| Formula | Space group | Case | Theory | Remark | Result |
|---|---|---|---|---|---|
| Ba2MgF6 | - | (100) slab, about 8 Å thick (on the ordered crystal's own axes), with H for the outermost F | GGA-PBEsol | - | electron affinity 1.3 eV |
| tetragonal Fe5Ir4(110) slab | I4/mmm, no. 139 | 11.0 Å film | r²SCAN | - | average nearest-neighbor distance 2.578 angstrom; film thickness (nucleus to nucleus) 9.284 angstrom; shortest interatomic distance 2.507 angstrom |
| Cs2Sb | Pnma | (010) surface, 9.5 Å film | HISS | doubtful: the gap is so narrow that the bands may be crossed or inverted | calculated lowest direct bandgap 0.172 eV |
| orthorhombic K2LiInAs2(010) slab | Cmce, no. 64 | 7.8 Å film | HSE | - | electron affinity 1.2 eV |
| monoclinic SnTiO3(010) slab | P21/m, no. 11 | 5.6 Å film | HSE | - | average nearest-neighbor distance 1.867 angstrom; film thickness (nucleus to nucleus) 4.458 angstrom; shortest interatomic distance 1.739 angstrom |
| RhCo | I41/amd | - | r²SCAN | - | average DOS within approximately ±0.2 eV of the Fermi level 0.777 states/eV per atom; mean magnitude of the group velocity on the Fermi surface 3.623 10⁵ m/s; spin polarization ratio near the Fermi energy -55.51 %; highest spin magnetic moment among all atomic sites 2.190 μ_B |
| YPt3P | I4mm | (100) surface, 5.9 Å film | r²SCAN | - | average nearest-neighbor distance 2.416 angstrom; film thickness (nucleus to nucleus) 4.205 angstrom; shortest interatomic distance 2.249 angstrom |
| tetragonal La6AlBi | P4/mmm, no. 123 | neutral Bi vacancy, 32-atom cell | MS-B86bl | - | average DOS within approximately ±0.4 eV of the Fermi level 1.269 states/eV per atom |
| rhombohedral ordered In0.5Ga0.5P | R-3m, no. 166 | neutral In-on-P antisite (next to 1 P), 32-atom cell, from the pure elements | HSE | doubtful | defect formation energy 2.0 eV |
| Ca6AlFeO2 | Fm-3m | - | r²SCAN | - | formation energy from the elements -1.1 eV/atom |
| trigonal Co2AlSi2 | P-3m1, no. 164 | - | GAM | - | average DOS within approximately ±0.4 eV of the Fermi level 0.345 states/eV per atom |
| tetragonal Ru2Co2CuAl5 | P4/mmm, no. 123 | - | HSE | doubtful: it includes the strain energy of another functional's geometry | formation energy from the elements -0.6 eV/atom |
| monoclinic Pb7S3Se4 | C2/m, no. 12 | - | r²SCAN | - | lattice constant a 7.456 angstrom; b 4.307 angstrom; lattice constant c 24.74 angstrom |
| CsRbCaCl4 | - | (100) slab, about 8 Å thick | HSE | - | calculated lowest direct bandgap 5.742 eV |
| Nb3TeCl7 | P-3m1 | sheet, 1 layer | vdW-DF2 | doubtful | electron affinity 5.0 eV |
| In6NP5 | Pmm2 | neutral P vacancy (site 3 of 3), 24-atom cell, from the pure elements | r2SCAN+D3(BJ) | - | defect formation energy 2.6 eV |